Simulation summary

According to PBEsol, Al diffusion along the Σ13 (431)[-111] symmetric tilt grain boundary in fcc Cu (remark: the same calculation in r2SCAN missed its lab check) has an energy of the segregated solute minus that at its most stable site in bulk Cu of -0.24 eV.

According to LAK ΔSCF on r2SCAN geometries, the O atom (of those within 4 Å) whose 1s level changes most at an O vacancy (charge 0) in a-GaZnO (Ga:Zn = 1:1) (remark: not checked against measurements; a learned potential made the glass; some sites include a lasting rearrangement of the glass) has an average O 1s chemical shift for oxygen bonded to 3 Ga (4 sites, relative to the mean oxygen binding energy in the defect-free film) of 0.22 eV, a relative O 1s binding energy (O mean in the defect-free film set to zero), mean across the 6 sites with 1 Ga + 2 Zn coordination of -0.61 eV and a relative O 1s binding energy (O mean in the defect-free film set to zero), mean across the 5 sites with 1 Ga + 3 Zn coordination of -0.16 eV.

At the r2SCAN + T-matrix and Boltzmann transport level, interstitial N in zinc-blende GeSi (F-43m) (ordered model, charge +1, no free-carrier scattering) (remark: this method missed its lab check on dopants that give free carriers; rough, as its electronic state depends on the k-points; the real, disordered material conducts heat much less well) shows a lattice thermal conductivity (LTC) with 1 × 10^17 defects/cm^3 at room temperature of 126 W/m·K, a lattice thermal conductivity κ$_{L}$ (300 K, 1e18 defects/cm³) of 116 W/m·K, a κ$_{lat}$(300 K) at a defect concentration of 1×10¹⁹ cm⁻³ of 87.7 W/m·K, a lattice thermal conductivity κ$_{L}$ (300 K, 1e20 defects/cm³) of 40.5 W/m·K and a 300 K lattice thermal conductivity at a defect density of 1E21 cm-3 of 14.2 W/m·K.

At the HSE06 level, a vacancy–calcium defect pair (VO–CaGa) in monoclinic Ga$_{2}$O$_{3}$ (charge +3, spin 1, on the Ga site with 4 O at a mean 1.84 Å and the O site with 3 Ga at a mean 1.91 Å, about C1 symmetry, nucleus: O with 3 Ga at 1.84 to 1.98 Å, 2.55 Å from the atom with the most spin) shows a p-orbital spin population in the atom's PAW sphere of 0.107 electrons.

At the RPBE on r2SCAN+rVV10 geometries level, the Pt(001)/P4mm-BaTiO$_{3}$(001)/Pt(001) junction in short circuit (17 cation planes thick, ending in BaO, fcc Pt strained to fit the film, abrupt single-domain model, with Sr in place of all the outermost cations at its top interface, at the bottom electrode) (remark: the same calculation in r2SCAN+rVV10 missed its lab check; includes any change in the interface's bonding) shows an electron barrier with polarization pointing away from the electrode minus that with it pointing toward the electrode of -0.42 eV.

At the PBEsol level, the band of the symmetric N-H stretch of NH2 bonded to Si (one mode per cell) at the reacting site after the step N-H* + Hf(NMe2)4 → N-Hf(NMe2)3* + HNMe2 on β-Si$_{3}$N$_{4}$(0001) surface terminated with 6.0 NH$_{2}$ and 6.0 NH per nm² (1.5 nm² cell) (remark: such values missed their lab check in r2SCAN+rVV10; the product may have lower forms) shows a vibrational frequency in the harmonic approximation of 3392 cm⁻¹.

At the HSE06 ΔSCF on r2SCAN+rVV10 geometries level, a C atom (in C2H6In; bonded to 3 H and In; one of 2 alike) of the adsorbed product of the step O-H* + InMe3 → O-InMe2* + CH4 on α-quartz SiO$_{2}$(10$\bar{1}$0) with 7.6 vicinal ≡Si-OH per nm² (coverage 0.76 per nm²) (remark: not checked against measurements; the product may have lower forms) shows a shift in carbon 1s binding energy from that of carbon bonded to 3 H and In in trimethylindium vapour of 0.03 eV.

At the RPBE on r2SCAN geometries level, Nb migration by the interstitial mechanism in MoN (Pnma) (axes b < c < a) (remark: not checked against measurements; the perfect host can distort, which makes this less sure) shows a migration barrier E$_{m}$ (∥ [010]) of 2.50 eV, a 3D migration barrier of 2.58 eV, a highest saddle-point energy along the Nb diffusion path relative to bulk Nb of 8.95 eV, a true interstitial energy above the ground-state configuration on a host lattice site of 1.60 eV and a migration barrier for purely interstitial diffusion, without occupying a host lattice site of 1.79 eV.

According to HSE06, germanium on the sulfur site (GeS) in ordered ZnSe$_{0.25}$S$_{0.75}$ (P$\bar{4}$3m) (an ordered alloy) has a nearest-neighbour Ge–S distance, charge state +4 of 2.45 angstrom, an off-centre displacement of the Ge atom at charge +4 of 1.77 angstrom, a nearest-neighbour Ge–Zn distance, charge state +1 of 2.50 angstrom, an off-centre displacement of the Ge atom at charge +1 of 0.14 angstrom, a nearest-neighbour Ge–Zn distance, charge state 0 of 2.46 angstrom and an off-centre displacement of the Ge atom at charge 0 of 0.00 angstrom.

At the rev-vdW-DF2 level, a bilayer of α-In2Se3-type In2Te3 (fourfold side up) on α-In2Se3-type In2Te3 (fourfold side down) in AbBcA CaBbC stacking (sites lettered from the bottom, anions in capitals) (remark: not checked against measurements; a layer's own planes slip at some shifts, so it may keep its form only by symmetry) shows a rigid-layer shear mode frequency of 10.1 cm⁻¹ and a layer-breathing mode (LBM) frequency for rigid layers of 19.3 cm⁻¹.

According to HSE06, bromine on the oxygen site (BrO) in monoclinic HfO$_{2}$ (charge 0, spin 1/2, on the O site with 3 Hf at a mean 2.08 Å, about C1 symmetry, nucleus: Hf with 7 O at 2.05 to 2.26 Å, 5.48 Å from the atom with the most spin) (remark: hardly checked against measurements for such a metal; the orbital term is left out, and may be large; the isotropic part lacks core polarization) has a ¹⁷⁷Hf HFC principal value A$_{ii}$ (lowest in magnitude) of 10.9 MHz, an intermediate-magnitude principal value of the ¹⁷⁷Hf hyperfine tensor of 11.5 MHz and a hafnium-177 hyperfine interaction tensor eigenvalue farthest from zero of 11.8 MHz.

At the r2SCAN on HSE06 geometries level, Pb on Zr's site in monoclinic ZrO2 (P21/c) (charge -1, spin 1/2, about C1 symmetry, nucleus: O with 3 Zr at 2.10 to 2.22 Å and 1 Pb at 2.43 Å, 2.43 Å from the atom with the most spin) (remark: this charge is never the stable one) shows an electric quadrupole interaction constant eQV_zz/h of O-17 of -1.43 MHz and a Voronoi atomic spin population ρ of 0.055 electrons.

At the r2SCAN+rVV10 level, the band of the antisymmetric Ti-N stretch of N bonded to two C and Ti (mixed with the rock of CH3 bonded to N; one mode per cell) at the reacting site after the step Ti(NMe2)4 → Ti(NMe2)3* + NMe2* on Ru(0001), with a quarter layer of O in hcp hollows (2×2) (1.0 nm² cell) (remark: such values missed their lab check in r2SCAN+rVV10; the product may have lower forms) shows a vibrational frequency in the harmonic approximation of 565 cm⁻¹ and a harmonic frequency ω of the deuterated analog (D for H) of 511 cm⁻¹.

According to HSE06, P on Ge's site next to a vacancy of Ge in diamond-cubic Ge (Fd-3m) (at the measured lattice, charge 0, spin 1/2, about Cs symmetry, nucleus: Ge with 3 Ge at 2.47 to 2.56 Å, 3.51 Å from the atom with the most spin, mean of 2 alike) (remark: probably depends on the cell's size; sensitive to the k-mesh; the isotropic part lacks core polarization) has a principal HFCC A(⁷³Ge), smallest in magnitude of -30.2 MHz, a ⁷³Ge principal hyperfine coupling constant of intermediate magnitude of -31.2 MHz and a principal ⁷³Ge HFCC of greatest magnitude of -35.8 MHz.

According to RPBE//rev-vdW-DF2, the reaction NiCp(NO)* + H* → Ni(NO)* + CpH* on Si-terminated NiSi2(111) precovered with 7.8 H per nm² (1.15 nm² cell) (remark: the surface itself rearranges; the layer rearranges into a higher form than its reference, and a lower one may exist; the clean surface was searched harder than the layer; DFT didn't follow the whole path; it binds differently on the clean surface) has an E$_{TS}$(covered) − E$_{TS}$(clean), both relative to the gas phase of 1.20 eV.

According to r2SCAN molecular dynamics, the recoil ejection of ZnF from the surface of a-InGaZnO$_{4}$ with each replaced O exchanged for 2 F, 3.4 per nm², starting from the bare surface (kick along the outward normal to the group ZnF as a whole with ligands that it shared with its neighbours, which has 2 Zn-O, 2 Zn-F and 1 F-Ga bonds to the surface and whose Zn lies 1.20 Å below the highest atom, 1.16 nm² cell at 0 K, one trajectory after a recoil of 7.585 eV, the departing fragment being the kicked atoms with any ligands that hung on them, less any that have broken away) (remark: may be off, as the trajectory didn't conserve energy well; a learned potential made the glass) has a height of the departing fragment above its starting position at 14.04 fs of 0.56 angstrom, a height of the departing fragment above its starting position at 28.33 fs of 1.05 angstrom, a height of the departing fragment above its starting position at 44.14 fs of 1.52 angstrom, a height of the departing fragment above its starting position at 64.76 fs of 2.04 angstrom, a height of the departing fragment above its starting position at 88.76 fs of 2.56 angstrom and a height of the departing fragment above its starting position at 115.76 fs of 3.05 angstrom.

According to PBEsol ΔSCF on r2SCAN geometries, a scandium–oxygen defect pair (ScAl–ON) in AlN (charge -1, atom: Al with 1 O at 1.77 Å and 3 N at 1.87 to 1.91 Å, 1.8 Å from the defect) (remark: such values missed their lab check, which had only other elements) has a ΔBE(Al 2p) vs. defect-free bulk of -0.23 eV.

According to rev-vdW-DF2, the dissociation of adsorbed CF$_{3}$CHO into adsorbed CF$_{3}$CO and H on I-precovered Ir(111) (2.9 I atoms per nm²) (1.03 nm² cell) (remark: not checked against measurements) has a ΔE$_{rxn}$ (species adsorbed separately) of -0.51 eV.

At the r2SCAN level, a near-interface C dangling bond (top-layer C_Si, three C–C back bonds) in model 4 of polar-face 4H-SiC/SiO$_{2}$ (0.9 Å into the 4H-SiC from interface 1, the Si face, (0001), of 4H-SiC against SiO2, total charge 0, reaction: C-Cl + H2O → C-OH + HCl) (remark: one path at one site in one model; an end point may not be fully relaxed; the path dips below its start; not checked against measurements) shows an activation energy of the forward reaction of 2.23 eV and an energy change of the reaction (products minus reactants) of 0.14 eV.

At the HSE06 on r2SCAN+rVV10 geometries level, the tetragonal polymorph of ZrO$_{2}$ (P42/nmc) with 6.25% of its cation sites taken by Si and 6.25% by Ti (stress-free, one quasi-random Zr28Si2Ti2O64 cell) (remark: the same calculation in r2SCAN+rVV10 missed its lab check; the monoclinic phase is strongly distorted) shows an energy referenced to the monoclinic P2_1/c phase of 16.1 meV per formula unit.

According to PBEsol, the tetragonal polymorph of HfO$_{2}$ (P42/nmc) with 6.25% of its cation sites taken by Ca and 6.25% by W (stress-free, one quasi-random Hf28Ca2W2O64 cell) (remark: not checked against measurements; the tetragonal cell is distorted, and is tetragonal only on average) has a shortest axis of the pseudocubic unit cell of 5.066 angstrom, a second-longest pseudocubic lattice parameter of 5.070 angstrom and a largest pseudocubic lattice parameter of 5.225 angstrom.

At the HSE06 ΔSCF level, a Si atom (bonded to 1 F at 1.65 Å, 1 N at 1.76 Å and 2 Si at 2.35 to 2.42 Å; bonded to the added F; 1.1 Å into the Si from the interface) at an N vacancy with added 2 F (charge +1; 0.2 Å into the Si from the interface) in a stack of Si$_{3}$N$_{4}$ on (001) silicon (remark: atoms' shifts narrowly missed their lab check; one small model of the interface; the frozen core made Si's shifts 12% too large in test molecules) shows a ΔBE(Si 2p) vs. the interior mean of defect-free Si of 2.34 eV.

According to r2SCAN, an extra Rh atom in amorphous ZrSiO4 (charge +1, mean over cells' lowest sites) (remark: a learned potential made the glass) has an atoms-in-molecules (AIM) charge on Rh of 0.53 e and a net magnetic moment (spin) of 0.0 μB.

At the harmonic transition-state theory on optB88-vdW//rev-vdW-DF2 level, the reaction Pt(CH3)2(CO)2* → Pt(CH3)(CO)2* + CH3* on Si-terminated PtSi(011) (axes b < a < c) precovered with 17.7 Pt per nm² (1.58 nm² cell) (remark: the same calculation in rev-vdW-DF2 missed its lab check on clean surfaces' barriers; an adsorbed state may be short-lived; it may split as it lands; may be too fast, as any rise to the separated fragments isn't counted) shows a log10 k$_{fwd}$ (s⁻¹) at 200 °C of 8.1, a log10 k$_{fwd}$ (s⁻¹) at 300 °C of 8.9 and a log10 k$_{fwd}$ (s⁻¹) at 400 °C of 9.5.

At the r2SCAN+rVV10 level, the band of the antisymmetric Ga-N stretch of N bonded to three Ga and Hf (mixed with the symmetric Hf-N stretch of N bonded to three Ga and Hf; the highest in wavenumber of 3 such; one mode per cell) at the reacting site after the step Hf(NMe2)4 → Hf(NMe2)3* + NMe2* on adsorbate-free GaN(10$\bar{1}$0) (1.0 nm² cell) (remark: the product may have lower forms) shows an average bond length for the stretching mode of 1.938 angstrom, a Cartesian interatomic force constant along the bond of 8.2 eV/Å² and a portion of the band attributable to the stated motion of 58 %.

According to RPBE on r2SCAN geometries, zirconium on the iridium site (ZrIr) in AlIr (Pm$\bar{3}$m) (remark: not checked against measurements; a structure wasn't relaxed in its final electronic state; may not be converged with the cell's size) has a Zr impurity formation energy, referenced to bulk Zr and bulk Ir of 2.56 eV.

At the RPBE on r2SCAN geometries level, dissolved Zn in CoSi$_{2}$ (Fm$\bar{3}$m) (rich limits set by the pure elements or spontaneous vacancies, ignoring other compounds) (remark: not checked against measurements) shows an equilibrium interstitial diffusion activation energy Q in the Co-rich limit, measured from its lowest-energy site of 3.53 eV and an equilibrium interstitial diffusion activation energy Q in the Si-rich limit, measured from its lowest-energy site of 3.19 eV.

According to optB88-vdW//rev-vdW-DF2, CN* on Al-terminated Ni$_{2}$Al$_{3}$(10$\bar{1}$1) (remark: the same calculation in rev-vdW-DF2 missed its lab check) has a formation energy relative to CH$_{4}$(g), NH$_{3}$(g) and H$_{2}$(g) of 1.46 eV.

According to PBEsol on r2SCAN geometries, antimony hopping between interstitial positions in Mo$_{2}$C (Pbcn) (axes a < c < b) (remark: not checked against measurements) has a migration barrier E$_{m}$ (∥ [001]) of 0.86 eV, a 3D migration barrier of 2.31 eV and a highest saddle-point energy along the Sb diffusion path relative to bulk Sb of 8.23 eV.

At the r2SCAN level, As on Te's site next to a vacancy of Te in zinc-blende CdTe (F-43m) (charge +1) shows a Bader partial charge q on one cadmium atom lying 5.6 Å from the defect center of 0.57 e, a ⟨q$_{Bader}$⟩ over 4 Te atoms at 6.1 Å from the defect centre of -0.59 e, a ⟨q$_{Bader}$⟩ over 4 Te atoms at 6.2 Å from the defect centre of -0.58 e, a Bader partial charge q on one tellurium atom lying 6.9 Å from the defect center of -0.59 e and a Bader partial charge q on one tellurium atom lying 7.0 Å from the defect center of -0.59 e.

At the HSE06 on r2SCAN geometries level, an O atom (bonded to 2 In and 2 Ga at 1.84 to 2.30 Å) in amorphous multicomponent oxide with In, Ga and Zn cations in a mole ratio of 2:3:1 (defect-free, quenched sample 8) (remark: such values missed their lab check; a learned potential made the glass; the sign means little, as η is near 1) shows a ¹⁷O C_Q of 3.50 MHz.

According to r2SCAN, an O atom (bonded to 3 Ga; 3.81 Å from the defect) at an O vacancy holding one H (charge -1; as H on metal; the missing O was bonded to 3 Ga; nearest metals Ga at 1.6 Å, Ga at 2.1 Å, Ga at 2.2 Å, Zn at 3.2 Å and Ga at 3.6 Å) in a-GaZnO (Ga:Zn = 5:1) (remark: not checked against measurements; a learned potential made the glass; metals trap two of the electrons; without the cell's charged background, about 0.2 eV higher per unit of positive charge; with the core hole its sign may differ) has an initial-state O 1s core-level binding energy shift relative to the O average in the defect-free film of 0.22 eV and a defect-induced initial-state shift in the O 1s binding energy of the same atom of 0.34 eV.